Computed values

Crystal & Space group & System & Theory & Remark & Result \\
\hline
4-layer WS2 slab with the stacking sequence AbA BcB CbC BcB & - & atomic planes listed from the bottom, A/B/C for anions and a/b/c for cations & DFT-LDA & not checked against measurements & a (fixed at the monolayer value) 3.131 Å; potential step (top vacuum minus bottom vacuum) -79.3 mV; 2D electric polarization along the upward surface normal -0.702 pC/m \\
amorphous oxide with a metal composition of In:Ga:Zn = 5:1:3 & - & Zn atom (bonded to 5 O; to 4 O without the defect; 1.55 Å from the defect) at an O vacancy holding one H (charge +1; as H on metal; the missing O was bonded to 3 In and 1 Zn; nearest metals Zn at 1.6 Å, In at 2.1 Å, In at 2.6 Å, Zn at 3.0 Å and In at 3.0 Å) & LAK on r²SCAN geometries & such values missed their lab check; a learned potential made the glass; the sign means little, as η is near 1 & ⁶⁷Zn quadrupolar coupling constant C_Q -7.0 MHz \\
HfSiO4 glass & - & one Kr atom & r²SCAN+rVV10 & not checked against measurements; a learned potential made the glass; in some cells the top is approximate, as no saddle converged & activation energy for permeation, from the gas phase to the top of the easiest path through the glass (median of 5 cells) 2.66 eV; permeation barrier including zero-point energy, from the gas phase to the top of the easiest path through the glass (median over 5 cells) 2.68 eV; median migration energy Em of 5 model cells (deepest site to the peak of the lowest-barrier path across the glass) 2.44 eV; diffusion activation barrier ED with zero-point vibrational energy (deepest well to the highest point on the easiest path through the amorphous matrix, median for 5 cells) 2.44 eV \\
clean (001) face of TiSi2 in the C54 structure & - & Zn atom (bonded to 2 C, and to 2 Si and 2 Ti of the surface) of intact adsorbed ZnEt2, θ = 0.64 nm⁻² & r²SCAN on r²SCAN+rVV10 geometries & the thin slab distorts; the surface is metastable, as it has a lower form & Bader atomic charge q(Zn) in the electronic ground state 0.43 e; Bader charge on core-ionised Zn, counting the hole's positive charge 0.86 e; Bader electrons gained by the adsorbate upon core-hole creation (overestimates the charge transfer) 0.58 \\
Cu & Fm-3m & interstitial B paired with Si substituting for Cu, 108-site cell, 1.97 Å separation, no common host neighbours, B with 5 Cu neighbours & RPBE on rescaled r²SCAN geometries & not checked against measurements; the lone B has another site of nearly the same energy & binding energy of the complex (positive if association is favoured) 0.023 eV \\
V_O near the a-SiO2/a-InGaZnO4 interface & - & at a depth of 0.1 Å in amorphous SiO2 from interface 2, with 2 In and 1 Si nearest neighbors & TASK & one site in one model; shallow levels aren't counted; a nearby site is lower; a lower state of another sort isn't counted & stable charge state at the VBM of amorphous InGaZnO4 2 e; stable charge q with the Fermi energy at the amorphous InGaZnO4 conduction-band edge 0.00 e \\
Ge(100) slab with HCl uptake of 3.1 molecules per square nanometre, built from the bare p(2×2) surface with buckled dimers & - & A = 1.28 nm² per surface cell & r²SCAN+rVV10 & from a provisional projection & arithmetic mean of the Cl-Ge ICOHP over added Cl atoms bonded to 1 Ge -6.21 eV; average covalent bond order ICOBI between Cl and Ge for newly added Cl bonded to 1 Ge 0.87 \\
H3PO4-promoted aqueous-phase hydrolysis of the Si-O linkage in the Si(OH)2F-OSiH3 cluster representing SiO2 & - & plus 3 explicit H2O, etchant conc. 1 M, proceeding associatively & B3LYP-D4/C-PCM & this method missed its lab check & free energy rise between the two structures that determine the ωB97M-V barrier (25 °C) 51.9 kJ/mol \\
decomposition of adsorbed SiHBr3 to adsorbed SiBr3 and adsorbed H on the silicon-terminated (10-11) face of hexagonal MoSi2 & - & - & rev-vdW-DF2 & this method missed its lab check; DFT didn't follow the whole path & forward barrier Ea,fwd, referenced to the adsorbed reactant 0.26 eV; TS energy vs. gas-phase reactant -0.25 eV \\
Eu-doped monoclinic HfO2 (P21/c) with Eu on 6.25% of cation sites and charge-compensating vacancies on 1.56% of O sites & - & stress-free, Hf30Eu2O63 SQS supercell, one configuration & r2SCAN meta-GGA & not checked against measurements & mean high-frequency relative permittivity 4.49 \\
ceria (CeO2) & Fm-3m & interstitial Cl, with the pure elements as reservoirs & HSE06 hybrid DFT & a lower state may be missing; an unsure finite-size correction; not checked against measurements & E_f(q = +5, EF = E_VBM) -1.27 eV \\
α-cristobalite SiO2(101) with a single-silanol surface concentration of 4.9 × 10¹⁴ cm⁻² & - & reaction O-H* + SiH3(NSi2H6) → O-SiH2(NSi2H6)* + H2 (first ligand exchange), lateral cell size 1.63 nm² & r²SCAN+rVV10 & - & top of the slab's occupied states referenced to vacuum before the step -8.31 eV; lowest unoccupied energy level of the starting slab with respect to vacuum -1.59 eV; Δμz per cell at the TS relative to the surface before reaction (z along the outward normal) -0.10 e Å \\
the gas-phase dissociative ionization e⁻ + PH2(CF3) → PH2⁺ + CF3 + 2 e⁻ & - & - & r²SCAN-D4//ωB97X-D3(BJ) & not checked against measurements & thermodynamic threshold (T = 0 K) 12.97 eV \\
amorphous In-Ga-Zn oxide (In:Ga:Zn = 1:4:1) & - & O atom (neighbours Ga at 1.82 Å (which has 3 O), Ga at 1.85 Å (4 O), Zn at 2.10 Å (5 O); 3.15 Å from the defect) at an O vacancy (charge +1; the missing O was bonded to 3 Ga; nearest metals Ga at 1.7 Å, Ga at 1.9 Å, Ga at 2.6 Å, Zn at 3.4 Å and Ga at 3.4 Å) & HSE06 on r²SCAN geometries & not checked against measurements; a learned potential made the glass; this form is never the stable one in HSE06 & Fermi contact coupling A_iso of ¹⁷O -15.7 MHz; smallest-magnitude principal value of the ¹⁷O hyperfine tensor -2.0 MHz; oxygen-17 principal hyperfine parameter A of intermediate magnitude -2.1 MHz; ¹⁷O hyperfine tensor eigenvalue of greatest magnitude -43.0 MHz \\
Ge on Mo's site in free-standing monolayer 2H-MoSe2 & - & - & rev-vdW-DF2 & such values missed their lab check & (-1/-2) double acceptor level above the valence band 1.58 eV; (-1/-2) double acceptor level below the conduction band -0.08 eV; ε(-1/-2) vs. vacuum -3.96 eV \\
an antiparallel bilayer of WSi2N4 midway between AbBcBbA BaAcAaB and AbBcBbA CbBaBbC stacking & - & sites lettered from the bottom, anions in capitals & HSE06-D3(BJ) on r²SCAN+rVV10 geometries & not checked against measurements; sensitive to the layer spacing, which this method didn't relax & energy relative to AbBcBbA BaAcAaB stacking 49.73 meV per unit cell \\